## PdRh2Se4 [C2/m, No. 12]
r2SCAN+rVV10 results
formation energy per atom: -0.43 eV/atom

## tsumoite (bismuth monotelluride), (0001) facet
DFT-LDA results
work function Φ: 4.81 eV